Calculations on a freestanding 0.74 nm (11-20) film of Co (cobalt metal) [P6₃/mmc] (6 atomic layers, 300 K, current along [1-100]) with DFT-PBEsol (remark: not checked against measurements) yield a conductance per unit width in the ballistic limit (Fermi energy shifted by -0.2 eV) of 7.29 G₀/nm, a conductance per unit width in the ballistic limit (Fermi energy shifted by -0.1 eV) of 7.05 G₀/nm, a conductance per unit width in the ballistic limit (Fermi energy shifted by +0.1 eV) of 8.23 G₀/nm and a conductance per unit width in the ballistic limit (Fermi energy shifted by +0.2 eV) of 8.96 G₀/nm.
With RPBE + a Boltzmann size-effect model, we obtain for L10 CuAu [P4/mmm] (averaged over orientations, single crystal with fully diffuse surfaces) (remark: not checked against measurements; its bulk resistivity comes from a calculation that missed its lab check; the lattice has imaginary phonons at 295 K in one or more functionals) a film resistivity ρ at t = 5 nm, T = 295 K of 10.7 micro-ohm cm, a film resistivity ρ at t = 10 nm, T = 295 K of 7.28 micro-ohm cm, a film resistivity ρ at t = 20 nm, T = 295 K of 5.39 micro-ohm cm and a film resistivity ρ at t = 50 nm, T = 295 K of 4.16 micro-ohm cm.
With ωB97M-V//ωB97X-D3(BJ), we obtain for gaseous MoO(Me-amd) (name: (N,N'-dimethylacetamidinato)oxomolybdenum) (remark: not checked against measurements) an IP_vert of 6.60 eV and a first adiabatic ionization energy of 6.23 eV.
Calculations on Ni(CH₂CHCH₂)* + H* → Ni* + CH₃CHCH₂* on Ni/Si-terminated NiSi(111) with harmonic transition-state theory on r²SCAN+rVV10//rev-vdW-DF2 (remark: the same calculation in rev-vdW-DF2 missed its lab check on barriers; the saddle is only one stage's, and another may be higher; DFT didn't follow the whole path) yield a log10(kf/s⁻¹) at 200 °C, per site at unit coverages of -1.8, a log10(kf/s⁻¹) at 300 °C, per site at unit coverages of 0.9, a log10(kf/s⁻¹) at 400 °C, per site at unit coverages of 2.9 and a base-10 logarithm of the per-site reverse rate constant in s⁻¹ at 300 °C and unit coverages of 2.5.
Calculations on the reaction [C4H10O3P]* + Ru(tmm)(CO)3 → [C4H10O3P]Ru(tmm)(CO)2* + CO (Ru(tmm)(CO)3 = tricarbonyl(trimethylenemethane)ruthenium) at a full inhibitor layer of butylphosphonic acid (bound by BuPO3H2 + H* → PC4H10O3* + H2; 5.1 per nm²) on Si(100)-(2×1), with one H on each dimer atom (1.18 nm² cell, gas at 10 Pa) with transition-state theory on rev-vdW-DF2//r²SCAN+rVV10 (remark: not checked against measurements; from a constrained structure, not a true saddle; with estimated vibrations) yield a lg(k/s⁻¹) for the reaction starting from the adsorbed state, 250 °C of -44.9.
Calculations on the reaction Si2H5* + H* → SiH2* + SiH4(g) (elimination from an adsorbed fragment; the group's SiH3 leaves with the other site's H, and its Si atom bonds to that site) at two bonded surface atoms (Ge-Si2H5 and Ge-H) on Si(110) slab with the remaining surface sites capped by H atoms (1.25 nm² cell) with r²SCAN+rVV10 yield an equilibrium length of the product's newly created Si-Ge bond of 2.35 Å.
With LAK with a full core hole on r²SCAN geometries, we obtain for an O atom (neighbours Zn at 1.91 Å (which has 3 O), Zn at 1.96 Å (5 O), In at 2.08 Å (4 O); 2.77 Å from the defect) at an O vacancy (charge 0; the missing O was bonded to 1 In, 1 Ga and 2 Zn; nearest metals Ga at 1.7 Å, Zn at 1.7 Å, Zn at 1.9 Å, In at 2.8 Å and Ga at 3.5 Å) in amorphous In-Ga-Zn oxide (In:Ga:Zn = 1:3:6) (1 eV broadening, energy scale calibrated to ZnO's measured peak) (remark: not checked against measurements; a learned potential made the glass) an absolute height of the 1st of 3 peaks in the oxygen K-edge absorption spectrum of 0.88 Mb, a peak absorption cross section at the oxygen K edge (2nd peak out of 3) of 0.41 Mb and an O K-edge XANES peak cross-section (peak 3 of 3) of 0.45 Mb.
Calculations on a single Co adatom on free-standing pristine monolayer 1H-WSe₂ under 6% biaxial tensile strain with HSE06+rVV10 on r²SCAN+rVV10 geometries (remark: the same calculation in r2SCAN+rVV10 missed its lab check; may not be converged) yield a ΔETS for atom permeation, referenced to the gas-phase atom of -0.96 eV.
Calculations on a surface Ti atom (bonded to 5 N, and to Cl of the adsorbate; 0.1 Å below the adsorbate-free surface's top heavy atom; one of 3 alike) beside intact adsorbed Si(nPr)Cl3 on bare TiN(100) (coverage 0.86 per nm²) with r²SCAN+rVV10 (remark: at best metastable, as a reacted form is lower; a bond of the surface opens) yield a distance from Ti to its nearest bonded N neighbour of 2.03 Å, a longest Ti–N bond length of 2.30 Å and a bond length between surface Ti and adsorbate Cl of 2.50 Å.
Calculations on cubic SiC (3C, F-43m) with 6.25% of the silicon atoms replaced by gallium (3.0×10²¹ cm⁻³) (periodic array of neutral dopants, at the undoped r2SCAN lattice, no spin-orbit coupling) with TASK on r²SCAN geometries (remark: not checked against measurements) yield an εv − εF of 0.217 eV and a depth of the Fermi level below the CBM of 2.221 eV.
Calculations on the CH₃N(C)CH₂CHNC* fragmentation step giving CH₃N(C)CH₂CH* + CN* on a CoAl(110) slab with an Al/Co mixed termination with harmonic transition-state theory on optB88-vdW//rev-vdW-DF2 (remark: the same calculation in rev-vdW-DF2 missed its lab check on barriers) yield a log10(kf/s⁻¹) at 200 °C of 3.9, a log10(kf/s⁻¹) at 300 °C of 5.5 and a log10(kf/s⁻¹) at 400 °C of 6.7.
Calculations on YRhIn [P-62m] (r2SCAN structure) with LAK yield an average Fermi velocity of 4.34 ×10⁵ m/s.
Calculations on H₂S on clean Cu(110) (coverage 0.93 per nm², intact) with RPBE (remark: the same calculation in r2SCAN+rVV10 missed its lab check) yield an E_slab+ads − E_slab − E_ads,free of -0.22 eV.
Calculations on the reaction Ru(tmm)(CO)3 → C7H5O3Ru* + H* (by C-H scission; Ru(tmm)(CO)3 = tricarbonyl(trimethylenemethane)ruthenium) on model native oxide of Cu: Cu₂O(100), bridging OH coverage 5.6 per nm² (1.43 nm² cell) with optB88-vdW//r²SCAN+rVV10 (remark: not checked against measurements) yield an energy of the adsorbed products relative to the separated reactants, with surface annealing of -0.18 eV.
With r²SCAN-D4//ωB97X-D3(BJ), we obtain for the gas-phase ReCl₅ + Si₂H₆ ligand-exchange product complex before dissociation into ReHCl₄ and SiH₃SiH₂Cl (triplet) (remark: not checked against measurements; strong spin-orbit coupling is left out) a relative enthalpy at 298 K (vs. separated reactants) of -46.9 kJ mol⁻¹.
With ωB97M-V//ωB97X-D3(BJ), we obtain for vapor-phase Co(NH₂) splitting into one cobalt atom and NH₂ (remark: not checked against measurements; spin-contaminated) a BDE(0 K) of 2.99 eV.